We ran HSE on substitutional palladium on the gallium site (Pd_Ga) in GaN (remark: less sure for a partly filled d or f shell; the host's gap may be too narrow) and found that its (0/+) level relative to the valence band maximum is 0.52 eV, its (0/+) level's depth below the conduction band minimum is 2.69 eV, its (-/0) level relative to the valence band maximum is 2.06 eV and its (-/0) level's depth below the conduction band minimum is 1.15 eV.

When an O atom (bonded to 3 Ga; to 4 Ga without the defect; 2.56 Å from the defect) at an O vacancy (charge +2; the missing O was bonded to 2 In and 1 Ga; nearest metals Ga at 2.2 Å, In at 2.5 Å, In at 2.6 Å, Ga at 3.1 Å and In at 3.4 Å) in amorphous In-Ga-Zn-O (In:Ga:Zn = 1:4:1) is calculated with r²SCAN (remark: not checked against measurements; a learned potential made the glass; without the cell's charged background, about 0.2 eV higher per unit of positive charge; with the core hole its sign may differ), the O 1s binding energy shift in the initial-state approximation, relative to the O mean in the pristine film is 0.39 eV and the O 1s BE shift (initial state only, same atom, defective minus pristine) is 0.28 eV.

We ran harmonic transition-state theory on optB88-vdW//rev-vdW-DF2 on the surface dissociation step CHNH2* + * → CHNH* + H* on Al/Co-terminated CoAl(110) (remark: the same calculation in rev-vdW-DF2 missed its lab check on barriers) and found that its log10 kf(200 °C) in s⁻¹ is 6.3, its log10 kf(300 °C) in s⁻¹ is 7.5, its log10 kf(400 °C) in s⁻¹ is 8.4 and its log10 of the site-normalized backward rate constant in s⁻¹ at unit coverages, 300 °C is -2.6.

We ran r²SCAN on an O atom (bonded to 1 Ga and 2 Zn; 3.52 Å from the defect) at an O vacancy holding one H (charge -1; as H on metal; the missing O was bonded to 2 Ga and 2 Zn; nearest metals Ga at 1.1 Å, Ga at 1.7 Å, Zn at 2.5 Å, Ga at 3.2 Å and Zn at 3.4 Å) in non-crystalline Ga-Zn oxide of metal composition Ga:Zn = 2:1 (remark: such values missed their lab check; a learned potential made the glass; metals trap two of the electrons, and in HSE06 such forms are almost never as stable as charge +1; includes a lasting rearrangement of the glass; the sign means little, as η is near 1) and found that its ¹⁷O quadrupolar coupling constant C_Q is -2.90 MHz and its electric-field-gradient (EFG) asymmetry η is 0.99.